Simulation summary

We ran r2SCAN on Ti2Ru2Rh2Al3 (I4/mmm) and found that its V/N is 14 A^3/atom. We ran r2SCAN on the (211) surface of cubic BaZrO3 (Pm-3m) and found that its surface formation energy is 1.4 J/m^2.